the gas-phase reaction Ti(C5Me5)(NMe2)3 → Ti(C5Me5)H(NMe2)2 + MeN=CH2 / PBE0-D3(BJ) / magnitude of the transition state's imaginary frequency 148 cm-1 / C-H distance in the transition state (breaking bond) 1.979 Å / Ti-N distance in the transition state (breaking bond) 2.717 Å / Ti-H distance in the transition state (forming bond) 1.729 Å
gas-phase reaction Al(iPr-amd)3 + H2O → Al(OH)(iPr-amd)2 + HiPr-amd, iPr-amd: N,N'-diisopropylacetamidinato / PBE0-D3(BJ) / magnitude of the transition state's imaginary frequency 125 cm-1 / O-H distance in the transition state (breaking bond) 0.999 Å / Al-N distance in the transition state (breaking bond) 2.987 Å / N-H distance in the transition state (forming bond) 1.668 Å / Al-O distance in the transition state (forming bond) 2.876 Å
gas-phase reaction MoO2I2 + SiH4 → MoO2HI + SiH3I / PBE0-D3(BJ) / magnitude of the transition state's imaginary frequency 281 cm-1 / Si-H distance in the transition state (breaking bond) 1.685 Å / Mo-I distance in the transition state (breaking bond) 2.845 Å / Mo-H distance in the transition state (forming bond) 1.800 Å / I-Si distance in the transition state (forming bond) 2.794 Å
gas-phase reaction Al(N(CH3)2)Cl2 → AlHCl2 + CH3NCH2 / PBE0-D3(BJ) / magnitude of the transition state's imaginary frequency 557 cm-1 / C-H distance in the transition state (breaking bond) 1.775 Å / Al-N distance in the transition state (breaking bond) 1.93 Å / Al-H distance in the transition state (forming bond) 1.692 Å
gas-phase reaction MoO(OiPr)4 → Mo(O)H(OiPr)3 + Me2CO / ωB97M-V / magnitude of the transition state's imaginary frequency 238 cm-1 / C-H distance in the transition state (breaking bond) 1.860 Å / Mo-O distance in the transition state (breaking bond) 2.247 Å / Mo-H distance in the transition state (forming bond) 1.745 Å
gas-phase reaction cyclo[CH2CH2CH2CH2CH2CH2CHCH] → cyclo[CH2CH2CH2CH2CHCHCHCH] + H2 / PBE0-D3(BJ) / magnitude of the transition state's imaginary frequency 924 cm-1 / C-H distance in the transition state (breaking bond) 1.691 Å / H-H distance in the transition state (forming bond) 0.888 Å
gas-phase reaction W(NEtMe)6 + H2O → W(NEtMe)5(OH) + HNEtMe / PBE0-D3(BJ) / magnitude of the transition state's imaginary frequency 200 cm-1 / O-H distance in the transition state (breaking bond) 1.321 Å / W-N distance in the transition state (breaking bond) 2.497 Å / N-H distance in the transition state (forming bond) 1.129 Å / W-O distance in the transition state (forming bond) 2.807 Å
gas-phase reaction TiCp(NMe2)3 + H2 → TiCpH(NMe2)2 + HNMe2 / PBE0-D3(BJ) / magnitude of the transition state's imaginary frequency 1115 cm-1 / H-H distance in the transition state (breaking bond) 0.968 Å / Ti-N distance in the transition state (breaking bond) 2.164 Å / N-H distance in the transition state (forming bond) 1.378 Å / Ti-H distance in the transition state (forming bond) 2.005 Å
gas-phase reaction AlMe2(StBu) → AlMe2(SH) + Me2C=CH2 / PBE0-D3(BJ) / magnitude of the transition state's imaginary frequency 918 cm-1 / C-H distance in the transition state (breaking bond) 1.213 Å / S-C distance in the transition state (breaking bond) 2.876 Å / S-H distance in the transition state (forming bond) 1.917 Å
gas-phase reaction InH2(OiPr) → InH3 + Me2CO / PBE0-D3(BJ) / magnitude of the transition state's imaginary frequency 654 cm-1 / C-H distance in the transition state (breaking bond) 1.718 Å / In-O distance in the transition state (breaking bond) 2.231 Å / In-H distance in the transition state (forming bond) 1.858 Å
gas-phase reaction Te(NEt2)2 → Te(NHEt)(NEt2) + C2H4 / PBE0-D3(BJ) / magnitude of the transition state's imaginary frequency 1155 cm-1 / C-H distance in the transition state (breaking bond) 1.677 Å / N-C distance in the transition state (breaking bond) 1.547 Å / N-H distance in the transition state (forming bond) 1.155 Å
gas-phase reaction SiH(NMe2)3 + HF → SiF(NMe2)3 + H2 / PBE0-D3(BJ) / magnitude of the transition state's imaginary frequency 852 cm-1 / F-H distance in the transition state (breaking bond) 1.235 Å / Si-H distance in the transition state (breaking bond) 1.742 Å / H-H distance in the transition state (forming bond) 0.923 Å / Si-F distance in the transition state (forming bond) 2.052 Å
gas-phase reaction RuCp(allyl)(CO) + H2 → Ru(allyl)H(CO) + CpH / PBE0-D3(BJ) / magnitude of the transition state's imaginary frequency 752 cm-1 / H-H distance in the transition state (breaking bond) 1.532 Å / Ru-C distance in the transition state (breaking bond) 2.480 Å / C-H distance in the transition state (forming bond) 1.526 Å / Ru-H distance in the transition state (forming bond) 1.604 Å
the gas-phase reaction GeH4 → GeH2 + H2 / PBE0-D3(BJ) / magnitude of the transition state's imaginary frequency 1206 cm-1 / shortest Ge-H distance in the transition state (breaking bond) 1.559 Å / longest Ge-H distance in the transition state (breaking bond) 1.703 Å / H-H distance in the transition state (forming bond) 1.263 Å
gas-phase reaction Nb(N(CH3)2)5 → Nb(CH3NCH2)(N(CH3)2)3 + HN(CH3)2 / PBE0-D3(BJ) / magnitude of the transition state's imaginary frequency 1400 cm-1 / C-H distance in the transition state (breaking bond) 1.399 Å / Nb-N distance in the transition state (breaking bond) 2.301 Å / N-H distance in the transition state (forming bond) 1.396 Å
gas-phase reaction AsH2(tBu) + HF → AsH(tBu)F + H2 / PBE0-D3(BJ) / magnitude of the transition state's imaginary frequency 1176 cm-1 / F-H distance in the transition state (breaking bond) 1.321 Å / As-H distance in the transition state (breaking bond) 1.919 Å / H-H distance in the transition state (forming bond) 0.888 Å / As-F distance in the transition state (forming bond) 2.133 Å
the gas-phase reaction Hf(NEt2)4 + H2O → Hf(NEt2)3(OH) + HNEt2 / PBE0-D3(BJ) / magnitude of the transition state's imaginary frequency 531 cm-1 / O-H distance in the transition state (breaking bond) 1.110 Å / Hf-N distance in the transition state (breaking bond) 2.219 Å / N-H distance in the transition state (forming bond) 1.436 Å / Hf-O distance in the transition state (forming bond) 2.335 Å
the gas-phase reaction GaMe2Cl + HF → GaMe2F + HCl / PBE0-D3(BJ) / magnitude of the transition state's imaginary frequency 116 cm-1 / F-H distance in the transition state (breaking bond) 1.443 Å / Ga-Cl distance in the transition state (breaking bond) 2.701 Å / Cl-H distance in the transition state (forming bond) 1.374 Å / Ga-F distance in the transition state (forming bond) 1.871 Å
gas-phase reaction SnCl3(OEt) → SnHCl3 + MeCHO / PBE0-D3(BJ) / magnitude of the transition state's imaginary frequency 775 cm-1 / C-H distance in the transition state (breaking bond) 1.563 Å / Sn-O distance in the transition state (breaking bond) 2.176 Å / Sn-H distance in the transition state (forming bond) 1.864 Å
gas-phase reaction GeBr4 + H2S → GeBr3(SH) + HBr / PBE0-D3(BJ) / magnitude of the transition state's imaginary frequency 284 cm-1 / S-H distance in the transition state (breaking bond) 1.477 Å / Ge-Br distance in the transition state (breaking bond) 2.761 Å / Br-H distance in the transition state (forming bond) 1.891 Å / Ge-S distance in the transition state (forming bond) 2.389 Å
gas-phase reaction Si(OtBu)4 + NH3 → Si(NH2)(OtBu)3 + tBuOH / PBE0-D3(BJ) / magnitude of the transition state's imaginary frequency 916 cm-1 / N-H distance in the transition state (breaking bond) 1.180 Å / Si-O distance in the transition state (breaking bond) 2.068 Å / O-H distance in the transition state (forming bond) 1.301 Å / Si-N distance in the transition state (forming bond) 1.872 Å
gas-phase reaction BiH2(OEt) → BiH + EtOH / PBE0-D3(BJ) / magnitude of the transition state's imaginary frequency 1448 cm-1 / Bi-H distance in the transition state (breaking bond) 1.864 Å / Bi-O distance in the transition state (breaking bond) 2.267 Å / O-H distance in the transition state (forming bond) 1.419 Å
gas-phase reaction Te(NEtMe)2 + NH3 → Te(NH2)(NEtMe) + HNEtMe / PBE0-D3(BJ) / magnitude of the transition state's imaginary frequency 810 cm-1 / N-H distance in the transition state (breaking bond) 1.422 Å / Te-N distance in the transition state (breaking bond) 2.202 Å / N-H distance in the transition state (forming bond) 1.170 Å / Te-N distance in the transition state (forming bond) 2.386 Å
gas-phase reaction Li(OtBu) → Li(OH) + Me2C=CH2 / PBE0-D3(BJ) / magnitude of the transition state's imaginary frequency 1229 cm-1 / C-H distance in the transition state (breaking bond) 1.601 Å / O-C distance in the transition state (breaking bond) 1.510 Å / O-H distance in the transition state (forming bond) 1.113 Å